Compound, System, Method, Shortest bond from adsorbate C to surface Cu [Å]
C2H5 adsorbed on bare Cu(111), "coverage 1.14 per nm², intact", vdW-DF2, 2.06